Computed values

| Formula | Case | Method | Remark | Harmonic wavenumber of the band's lowest mode [cm-1] | Harmonic wavenumber of the band's highest mode [cm-1] |
|---|---|---|---|---|---|
| α-cristobalite SiO2(101) with 4.9 single silanols per nm² | band of the umbrella of CH3 bonded to C (3 modes per cell) at the reacting site after the step O-HfCl3* + tBuOH → O-HfCl2(OtBu)* + HCl (earlier: HfCl4 binds at O-H and loses Cl as HCl), 1.6 nm² cell | r²SCAN+rVV10 | such values missed their lab check in r2SCAN+rVV10; the product may have lower forms | 1380 | 1410 |